Calculated properties

compound & space group & theory & enthalpy of formation [eV/atom] \\
\hline
Hf2Ta2C3As & P63/mmc, hexagonal & DFT (PBEsol) & -0.84 \\